{"compound": "IrAl", "space_group": "Pm-3m", "system": "Ar trapped at a vacancy of Ir, Ar next to 8 Al and 6 Ir", "method": "DFT (r2SCAN)", "remark": "the real crystal is probably full of vacancies, unlike this ideal one", "shortest Ar-Al interatomic distance [Å]": 2.64, "shortest Ar-Ir interatomic distance [Å]": 3.06, "off-center displacement of Ar from the vacancy at the nearest ideal Ir site [Å]": 0.00}